{"formula": "gas-phase dissociative electron attachment e⁻ + Ti(NMe2)3(OSiH3) → Ti(NMe2)2(OSiH3) + NMe2⁻", "xc": "B2GP-PLYP-D3(BJ)//ωB97X-D3(BJ)", "remark": "not checked against measurements", "0 K thermochemical limit for the reaction [eV]": 3.11}
{"formula": "the gas-phase dissociative ionization e⁻ + V(NtBu)H3 → VH3 + NtBu⁺ (rearranged) + 2 e⁻", "xc": "r2SCAN-D4//ωB97X-D3(BJ)", "remark": "not checked against measurements; the double hybrid and the other functionals disagree", "0 K thermochemical limit for the reaction [eV]": 10.36}
{"formula": "gas-phase ion-pair formation e⁻ + Nb(O)H(OiPr)2 → NbH(OiPr)2⁺ + O⁻ + e⁻", "xc": "B2GP-PLYP-D3(BJ)//ωB97X-D3(BJ)", "remark": "not checked against measurements", "0 K thermochemical limit for the reaction [eV]": 12.68}
{"formula": "gas-phase dissociative ionization e⁻ + Ti(NHMe)(NMe2)3 → Ti(NMe2)3⁺ + NHMe + 2 e⁻", "xc": "ωB97M-V//ωB97X-D3(BJ)", "remark": "not checked against measurements", "0 K thermochemical limit for the reaction [eV]": 9.21}